Simulation summary

At the r²SCAN+rVV10 level, hexagonal TaB2(10-12) on top of cubic PbTiO3(100) (remark: this method failed a lab check: work of separation) shows a work per unit area to separate the interface into two free surfaces of 2.38 J/m².
At the r²SCAN+rVV10 level, hexagonal Ti3Al(20-21) on top of tetragonal ZnGa2Se4(100) shows a minimum interfacial distance of 2.45 Å and an interface dipole barrier of -1.04 eV.
At the r²SCAN+rVV10 with HSE06 band edges level, the hexagonal InN(10-10)/monoclinic AlGa3N4(010) [wurtzite (11-20)] interface shows an E_v(InN) - E_v(AlGa3N4) of 0.83 eV and an E_c(InN) - E_c(AlGa3N4) of -2.22 eV.
At the r²SCAN+rVV10 with HSE06 band edges level, the trigonal HfSe2(0001)/orthorhombic V2MoO8(010) interface shows an E_v(HfSe2) - E_v(V2MoO8) of 1.78 eV and an E_c(HfSe2) - E_c(V2MoO8) of 0.83 eV.